Compound & Space group & Case & Method & Remark & Surface formation energy [J/m^2] \\
\hline
γ′-TiCo$_{3}$(111) surface & - & 6.1 Å film & SevenNet-l3i5 (machine-learned potential) & - & 1.8 \\
In$_{2}$GaPSb$_{2}$(010) surface & Imm2, #44 & 6.7 Å film & PBE+D3(BJ) & - & 0.6 \\
tantalum niobium germanide Ta$_{2}$NbGe$_{6}$ & C222, #21 & (001) slab, 20.4 Å film & r²SCAN & doubtful: it includes the strain energy of another functional's geometry & 1.9 \\
GeSiO4 & P21 & (001) surface, 21.1 Å film & GGA-PBEsol & - & 1.6 \\